compound & symmetry & case & method & remark & result \\
\hline
In₂O₃ with an amorphous structure & - & O atom (bonded to 4 In; to 3 In without the defect; 3.92 Å from the defect) at interstitial H (charge -1; as a hydroxyl; nearest metals In at 2.5 Å, In at 2.6 Å, In at 2.6 Å, In at 2.7 Å and In at 3.0 Å) & LAK on r2SCAN geometries & such values missed their lab check; a learned potential made the glass; it may ionize in a larger cell; metals trap two of the electrons, and in HSE06 such forms are almost never as stable as charge +1; includes a lasting rearrangement of the glass & oxygen-17 quadrupolar coupling C_Q 2.56 MHz \\
SiMe3(NHSiMe3) adsorbed on Si(110), with one H on each top Si atom & - & adsorbed without dissociation, 0.80/nm² & r2SCAN+rVV10 & not checked against measurements & binding energy to the surface (negative if bound) -0.44 eV \\
electrode reaction [Sn(C₆H₄O₂)(OH)₃(H₂O)]⁻ + 2 H⁺ + 2 e⁻ = [Sn(C₆H₄O₂)(OH)]⁻ + 3 H₂O in water & - & ligand, in any protonation state: catecholate & r2SCAN-D4/SMD//B3LYP-D4 with no outer waters & the same calculation in ωB97M-V/SMD missed its lab check; the method's mean absolute error on like measurements is 0.26 V & standard reduction potential vs. SHE 0.14 V \\
the reaction CH3C(CH3)NH* → CH3C(CH2)NH* + H* on Hf/N-terminated HfN(100) & - & - & optB88-vdW//rev-vdW-DF2 & not checked against measurements & reaction energy at infinite separation of the adsorbed species -0.48 eV \\
monoclinic HfO₂ & P2₁/c & vacancy-strontium pair (VO–SrHf), charge 0, on the O site with 3 Hf at 2.04 to 2.14 Å, atom: Sr with 7 O at 2.27 to 3.09 Å, part of the defect & PBEsol ΔSCF on r2SCAN geometries & such values missed their lab check, which had only other elements & ΔE_B(Sr 3d) relative to Sr_Hf (q = -2) 1.43 eV \\
Si₃H₈* → SiH₃SiH₂* + SiH₃* step on a mixed Ni/Si-terminated NiSi(111) slab carrying 1.9 co-adsorbed Cp per nm² & - & slab cell with a surface area of 1.54 nm² & RPBE//rev-vdW-DF2 & the reactant is unbound in this method, so this means little & reaction barrier measured from the adsorbed reactant 1.03 eV \\
rutile GeO2 & P42/mnm & Mn on Ge's site, charge -1, spin 2, about D2h symmetry, nucleus: O with 3 Ge at 1.86 to 1.93 Å, 3.45 Å from the atom with the most spin, mean of 4 alike & HSE06 & - & isotropic part of the ¹⁷O hyperfine tensor -0.56 MHz; uniaxial hyperfine constant b of the oxygen-17 nucleus (A∥ = a + 2b) -0.26 MHz; oxygen-17 quadrupole coupling constant (QCC) 7.94 MHz; η_EFG 0.06; spin-up minus spin-down electron count in the atom's Voronoi cell 0.002 electrons; l = 1 component of the spin population in the atom's PAW sphere 0.001 electrons \\
dissociation of adsorbed CH₂CNHCH into adsorbed CH₂CNHC and H on Ni(111) & - & - & harmonic transition-state theory on optB88-vdW//rev-vdW-DF2 & the same calculation in rev-vdW-DF2 missed its lab check on barriers & log₁₀ of the forward rate constant k_f (s⁻¹) at 200 °C 5.6; log₁₀ of the forward rate constant k_f (s⁻¹) at 300 °C 6.9; log₁₀ of the forward rate constant k_f (s⁻¹) at 400 °C 7.9; log₁₀(k_−1/s⁻¹), reverse step, per site with θ = 1 for each reacting adsorbate, T = 300 °C 7.4 \\
a-InGaO (In:Ga = 1:5) & - & Ga atom (bonded to 4 O; to 5 O without the defect; 2.05 Å from the defect) at an O vacancy (charge 0; the missing O was bonded to 3 Ga; nearest metals Ga at 1.5 Å, Ga at 1.6 Å, Ga at 2.1 Å, Ga at 3.3 Å and Ga at 3.4 Å) & r²SCAN & such values missed their lab check; a learned potential made the glass; the sign means little, as η is near 1 & gallium-71 quadrupolar coupling C_Q 20.4 MHz; quadrupolar asymmetry 0.97 \\
HfZrO₄ & Pc & vacancy-lanthanum pair (VO–LaHf), polar orthorhombic phase, Hf and Zr in alternate (001) planes, charge 0, spin 1/2, on the O site with 2 Hf and 1 Zr at a mean 2.11 Å, about C1 symmetry, nucleus: O with 1 Hf at 2.10 Å, 2 Zr at 2.13 to 2.26 Å and 1 La at 2.49 Å, 5.95 Å from the atom with the most spin & HSE06 & - & ¹⁷O HFC principal value A_ii (lowest in magnitude) -7.18 MHz; intermediate-magnitude principal value of the ¹⁷O hyperfine tensor -7.19 MHz; principal component of A(¹⁷O) with the largest absolute value -10.7 MHz; core spin-polarisation contribution to A_iso(¹⁷O) 0.78 MHz \\
Ru(0001) (clean surface) & - & P atom (bonded to 3 Cl, and to Ru of the surface) of intact adsorbed PCl3, adsorbed at a surface density of 0.99 × 10¹⁴ per cm² & r2SCAN+rVV10 & at best metastable, as a reacted form is lower & smallest bond length d(P–Cl) 2.05 Å; d_max(P–Cl) 2.21 Å; adsorbate–substrate bond distance d(P–Ru) 2.13 Å; vertical position with respect to the top non-H surface atom prior to adsorption 2.1 Å \\
Ir(MeCp)(chd) adsorbed on Ir(211) precovered with 5.5 H per nm² & - & 1.82 nm² cell, chd: 1,3-cyclohexadiene & rev-vdW-DF2 & an adsorbate's ring lies on the surface, and has nearly left its metal & net atoms-in-molecules (AIM) charge of the adsorbate -0.17 e; adsorbate-induced work function change -1.13 eV; upper end of the adsorbate's harmonic vibrational spectrum 3076 cm^-1 \\
H–Ge(111) (one Ge–H bond per surface Ge) & - & band of the Ge-H stretch of GeH bonded to three Ge (5 modes per cell) at the reacting site before the step Ge-H* + SiMe3(NMe2) → Ge-SiMe3* + HNMe2, 1.2 nm² per periodic cell & rev-vdW-DF2 & - & mean length of the bonds involved in the stretch 1.560 Å \\
ZrB₂ & P6/mmm & interstitial zinc (Znᵢ) diffusion & PBEsol on r2SCAN geometries & not checked against measurements & activation energy for migration in the [001] direction 3.26 eV; upper bound on the migration barrier for three-dimensional diffusion 3.27 eV; E_int − E_min, with E_int for the true interstitial and E_min for the lowest-energy form, on a host site 3.05 eV; activation energy for migration as a true interstitial, with no stop on a host atom's site 0.21 eV \\
gas-phase abstraction from ZrF₄ by SiCl₃ to form ZrF₃ and SiCl₃F & - & - & transition-state theory with Eckart tunneling on PBE0-D3(BJ)//ωB97X-D3(BJ) & not checked against measurements & log₁₀ of the second-order rate constant (cm³ molecule⁻¹ s⁻¹) in the infinite-pressure limit at 100 °C -18.8; log₁₀ of the second-order rate constant (cm³ molecule⁻¹ s⁻¹) in the infinite-pressure limit at 200 °C -17.9; log₁₀ of the second-order rate constant (cm³ molecule⁻¹ s⁻¹) in the infinite-pressure limit at 300 °C -17.3; log₁₀ of the second-order rate constant (cm³ molecule⁻¹ s⁻¹) in the infinite-pressure limit at 400 °C -16.9 \\
amorphous In-Zn oxide (In:Zn = 1:3) & - & O atom (neighbours Zn at 1.89 Å (which has 4 O), In at 2.06 Å (4 O), In at 2.30 Å (6 O), Zn at 2.43 Å (5 O)), defect-free, quenched sample 7 & r2SCAN ΔSCF & not checked against measurements; a learned potential made the glass & O 1s core-level shift (CLS) from the mean O binding energy in the pristine film -0.11 eV \\
hexagonal La2O3 & P-3m1 & Zr on La's site next to interstitial O, charge 0, spin 1/2, about Cs symmetry, nucleus: La with 7 O at 2.28 to 2.78 Å, 5.51 Å from the atom with the most spin & r2SCAN on HSE06 geometries & this charge is never the stable one; the isotropic part lacks core polarization & A_iso(¹³⁹La) 6.52 MHz; lanthanum-139 axial hyperfine parameter b (with A∥ = a + 2b) 0.81 MHz \\
amorphous In-Ga-Zn oxide (In:Ga:Zn = 2:1:3) & - & 90 O atoms, defect-free, quenched sample 7 & r2SCAN with semicore states & such values missed their lab check; a learned potential made the glass & average magnitude of the ¹⁷O quadrupole coupling constant C_Q over all O atoms 3.20 MHz; average absolute ¹⁷O NQCC (C_Q) across the 34 sites bonded to 3 metal cations 4.52 MHz; average absolute ¹⁷O NQCC (C_Q) across the 54 sites bonded to 4 metal cations 2.45 MHz \\
alpha-Al₂O₃ & - & nitrogen-calcium pair (NO–CaAl), most stable geometry for each charge state & HSE06 & not checked against measurements & minimum principal component of the elastic dipole tensor for q = 0 (positive = expansive) 17.4 eV; second-largest principal component of the elastic dipole tensor for charge state 0 (positive if the defect expands the lattice) 22.3 eV; highest principal component of the elastic dipole tensor, P_max (charge state 0, positive for expansion of the host) 31.0 eV \\
rhodium (100) substrate carrying an adsorbed layer of atomic hydrogen & - & slab cell with a surface area of 1.16 nm² & rev-vdW-DF2 & - & WF at 16.3 per nm² 5.67 eV; average Bader charge per adsorbate at a coverage of 16.3 nm⁻² -0.11 e; WF at 21.5 per nm² 5.50 eV; average Bader charge per adsorbate at a coverage of 21.5 nm⁻² -0.07 e; WF at 23.2 per nm² 5.37 eV; average Bader charge per adsorbate at a coverage of 23.2 nm⁻² -0.06 e \\
polar o-Hf₀.₂₅Zr₀.₇₅O₂ with 6.25% of the cations replaced by Y and 1.56% of the O sites left vacant as compensation & - & no applied stress, one SQS realization with cell contents Zr₂₃Hf₇Y₂O₆₃ & r2SCAN+rVV10 & - & effective number of nearest neighbors of O 3.4; mean bond length around O 2.144 Å \\
aqueous-phase scission of the silicon–oxygen bond in SiF₃-OSiH₃ (a molecular model for SiO₂) by H₃PO₄ & - & without additional explicit water molecules, etchant 1 mol L⁻¹, associative route & ωB97M-V/C-PCM//B3LYP-D4 & this method missed its lab check & ΔG‡ at 25 °C (maximum rise in G from the reactants or any prior minimum) 55.9 kJ mol⁻¹; log10 k (Eyring, per bond, k in s⁻¹, 25 °C, 1 M etchant) 3.0 \\
HfO₂ (amorphous) on WSe₂ (monolayer) & - & O atom (bonded to 2 Hf at 1.96 to 2.00 Å with an angle of 107°; 3.9 Å from the defect's centre; 0.8 Å into the amorphous HfO2 from the interface) at a Se vacancy with added 2 H (charge 0; 2.0 Å into the monolayer WSe2 from the interface) in a stack & r2SCAN ΔSCF on HSE06+D3(BJ) geometries & atoms' shifts narrowly missed their lab check; one small model of the interface & O 1s CLS vs. mean BE inside defect-free a-HfO₂ -0.63 eV \\
aqueous [Sb(C₂H₄NO₂)₂(OH)(H₂O)] complex & - & pentagonal pyramidal, singlet, ligand bound by 2 amine N and 2 carboxyl O; ligand, in any protonation state: glycinate & ωB97M-V/SMD//B3LYP-D4 with 12 explicit outer waters & - & total IAO charge on the outer water molecules -0.17 e \\